## W2NbSi6 (Fmmm, #69)
PET-OMAD-S (machine-learned potential) results
remark: without LO-TO splitting
highest phonon wavenumber at q = 0 (without LO–TO splitting): 397 cm-1

## CaVZnF6 (P312, #149)
DFT (PBEsol) results
remark: without LO-TO splitting
highest phonon wavenumber at q = 0 (without LO–TO splitting): 440 cm-1

## NbAu3 (P4/mmm, #123)
HISS results
remark: without LO-TO splitting
highest phonon wavenumber at q = 0 (without LO–TO splitting): 202 cm-1

## BeMg3SeTeS2 (Cm, #8), -1.6% uniaxial strain along [010]
r2SCAN meta-GGA results
remark: without LO-TO splitting
highest phonon wavenumber at q = 0 (without LO–TO splitting): 489 cm-1